Computed values

Crystal; Space group; Functional; Result
FeCu6Zn3; P2_1/m; r²SCAN; "Fe 3d projected DOS at the Fermi level (states/eV per Fe atom) 0.95; Cu 3d projected DOS at the Fermi level (states/eV per Cu atom) 0.085; Zn 3d projected DOS at the Fermi level (states/eV per Zn atom) 0.009"
CuInTiSe3; Cmcm; r²SCAN; "Cu 3d projected DOS at the Fermi level (states/eV per Cu atom) 0.029; In 5s projected DOS at the Fermi level (states/eV per In atom) 0.018; In 5p projected DOS at the Fermi level (states/eV per In atom) 0.008; Ti 3d projected DOS at the Fermi level (states/eV per Ti atom) 0.32; Se 4p projected DOS at the Fermi level (states/eV per Se atom) 0.040"
Ag2CrBr6; P-1; r2SCAN+U+rVV10; "Ag 4d projected DOS at the Fermi level (states/eV per Ag atom) 0.52; Cr 3d projected DOS at the Fermi level (states/eV per Cr atom) 0.039; Br 4p projected DOS at the Fermi level (states/eV per Br atom) 0.38"
Fe; R-3m; r²SCAN; Fe 3d projected DOS at the Fermi level (states/eV per Fe atom) 0.77
MgPd6Au2; P4_2/mnm; r²SCAN; "Pd 4d projected DOS at the Fermi level (states/eV per Pd atom) 0.90; Au 5d projected DOS at the Fermi level (states/eV per Au atom) 0.21"
RhTeS; P2_1/c; r²SCAN; "Rh 4d projected DOS at the Fermi level (states/eV per Rh atom) 0.79; Te 5s projected DOS at the Fermi level (states/eV per Te atom) 0.10; Te 5p projected DOS at the Fermi level (states/eV per Te atom) 0.45; S 3p projected DOS at the Fermi level (states/eV per S atom) 0.53"
Ti4CBi2; Pbam; r²SCAN; "Ti 3d projected DOS at the Fermi level (states/eV per Ti atom) 1.07; C 2p projected DOS at the Fermi level (states/eV per C atom) 0.034; Bi 6s projected DOS at the Fermi level (states/eV per Bi atom) 0.015; Bi 6p projected DOS at the Fermi level (states/eV per Bi atom) 0.14"
Pt2AuB; R-3m; r²SCAN; "Pt 5d projected DOS at the Fermi level (states/eV per Pt atom) 0.16; Au 5d projected DOS at the Fermi level (states/eV per Au atom) 0.049; B 2p projected DOS at the Fermi level (states/eV per B atom) 0.21"
Fe3Pt13; Amm2; r²SCAN; "Fe 3d projected DOS at the Fermi level (states/eV per Fe atom) 0.55; Pt 5d projected DOS at the Fermi level (states/eV per Pt atom) 0.72"
LaYNi2P2; P-3m1; r²SCAN; "La 5d projected DOS at the Fermi level (states/eV per La atom) 0.83; La 4f projected DOS at the Fermi level (states/eV per La atom) 0.053; Y 4d projected DOS at the Fermi level (states/eV per Y atom) 0.44; Ni 3d projected DOS at the Fermi level (states/eV per Ni atom) 0.38; P 3p projected DOS at the Fermi level (states/eV per P atom) 0.18"
Mn5In3O12; P1; r2SCAN+U; "Mn 3d projected DOS at the Fermi level (states/eV per Mn atom) 0.27; In 5s projected DOS at the Fermi level (states/eV per In atom) 0.005; In 5p projected DOS at the Fermi level (states/eV per In atom) 0.006; O 2p projected DOS at the Fermi level (states/eV per O atom) 0.093"
TaPd5Ag2; I4/mmm; r²SCAN; "Ta 5d projected DOS at the Fermi level (states/eV per Ta atom) 0.59; Pd 4d projected DOS at the Fermi level (states/eV per Pd atom) 0.18; Ag 4d projected DOS at the Fermi level (states/eV per Ag atom) 0.068"